## In6AlAs4Sb3 [R3m], neutral Sb vacancy (next to 1 Al and 3 In), 42-atom host supercell
DFT (r2SCAN) results
avg. 1NN radial relaxation around the defect (+ outward, − inward): -0.343 Å
max. displacement of host atoms: 0.597 Å

## Nb2V5Mo5 [C2/m], neutral Mo antisite on the Nb site, 36-atom host supercell
DFT (r2SCAN) results
avg. 1NN radial relaxation around the defect (+ outward, − inward): -0.020 Å
max. displacement of host atoms: 0.045 Å

## KTlCl2 [R-3m], neutral K vacancy, 28-atom host supercell
DFT (r2SCAN) results
avg. 1NN radial relaxation around the defect (+ outward, − inward): 0.349 Å
max. displacement of host atoms: 0.361 Å

## W2MoSe2Te4 [P3m1], neutral W vacancy (next to 6 Te), 36-atom host supercell
r²SCAN+rVV10 results
avg. 1NN radial relaxation around the defect (+ outward, − inward): -0.091 Å
max. displacement of host atoms: 0.290 Å

## TiTa3Co8 [P-4m2], neutral Ta vacancy (next to 12 Co and 4 Ta), 24-atom host supercell
DFT (r2SCAN) results
avg. 1NN radial relaxation around the defect (+ outward, − inward): -0.054 Å
max. displacement of host atoms: 0.225 Å

## GeSiC3 [Cm], neutral Ge antisite on the Si site, 50-atom host supercell
DFT (r2SCAN) results
avg. 1NN radial relaxation around the defect (+ outward, − inward): 0.072 Å
max. displacement of host atoms: 0.094 Å

## CdZn3S3Se [Pma2], neutral Se vacancy, 32-atom host supercell
DFT (r2SCAN) results
avg. 1NN radial relaxation around the defect (+ outward, − inward): -0.291 Å
max. displacement of host atoms: 0.963 Å

## ordered Ge0.375Si0.625 [P-4m2], neutral Si antisite on the Ge site (site 1 of 2), 32-atom host supercell
DFT (r2SCAN) results
avg. 1NN radial relaxation around the defect (+ outward, − inward): -0.031 Å
max. displacement of host atoms: 0.032 Å

## MgZn7O8 [R3m], neutral O vacancy (site 2 of 8), 48-atom cell
hybrid DFT (HSE06) results
avg. 1NN radial relaxation around the defect (+ outward, − inward): -0.163 Å
max. displacement of host atoms: 0.231 Å

## Ba2TlNbO6 [R-3], neutral Ba vacancy, 40-atom host supercell
DFT (r2SCAN) results
avg. 1NN radial relaxation around the defect (+ outward, − inward): 0.120 Å
max. displacement of host atoms: 0.266 Å

## MgY3Co8 [R3m], neutral Y vacancy (next to 12 Co and 4 Y), 36-atom host supercell
DFT (PBEsol) results
avg. 1NN radial relaxation around the defect (+ outward, − inward): -0.033 Å
max. displacement of host atoms: 0.549 Å

## GaAl3As2Sb2 [P-4m2], neutral Sb vacancy, 32-atom host supercell
DFT (r2SCAN) results
avg. 1NN radial relaxation around the defect (+ outward, − inward): -0.239 Å
max. displacement of host atoms: 0.439 Å

## Sr2ZnGa4Al3 [P-4m2], neutral Ga vacancy (site 3 of 3), 30-atom host supercell
DFT (r2SCAN) results
avg. 1NN radial relaxation around the defect (+ outward, − inward): -0.046 Å
max. displacement of host atoms: 0.081 Å

## HfZr3N4 [P-6m2], neutral Hf-on-Zr antisite (site 2 of 2), 32-atom cell
DFT (r2SCAN) results
avg. 1NN radial relaxation around the defect (+ outward, − inward): -0.021 Å
max. displacement of host atoms: 0.021 Å

## Ca2Mg3Ga [R-3m], neutral Mg vacancy, 24-atom host supercell
DFT (r2SCAN) results
avg. 1NN radial relaxation around the defect (+ outward, − inward): -0.029 Å
max. displacement of host atoms: 0.084 Å

## SrAuSi [P3m1], neutral Si vacancy, 54-atom host supercell
DFT (r2SCAN) results
avg. 1NN radial relaxation around the defect (+ outward, − inward): 0.306 Å
max. displacement of host atoms: 0.306 Å